Simulation summary

When CaCu5-type LaCu5 in P6/mmm (r2SCAN structure) is calculated with r2SCAN with spin–orbit coupling, the product ρλ of resistivity and mean free path (constant mean free path, along a) is 14.1 ×10⁻¹⁶ Ω m², the product ρλ of resistivity and mean free path (constant mean free path, along c) is 6.80 ×10⁻¹⁶ Ω m² and the product ρλ of resistivity and mean free path (constant mean free path, from the conductivity's mean over directions) is 10.4 ×10⁻¹⁶ Ω m².